DFT results

Task: estimate the transition-state theory on rev-vdW-DF2//r2SCAN+rVV10 (no better than guessing on published processes) result for the initial uptake of tricarbonyl(2,3-dimethylbutadiene)ruthenium after the inhibitor acetylacetone (enol) (100 Pa; a layer with a one-molecule gap in each cell wherever it stays) on pristine TiN(100) compared to amorphous Si3N4 bearing NH2 (4.3 nm⁻²) and NH (4.3 nm⁻²) (precursor at 10 Pa) (remark: this method missed its lab check on sticking probabilities; first steps on ideal surfaces, not a film's selectivity; one patch of a glass that a learned potential made; the slab has a lower form; this approach missed its lab check on selectivity; uptake on TiN(100) may be too low).
Answer: log₁₀ of the uptake selectivity ratio, TiN(100) over Si3N4, at 150 °C -3.5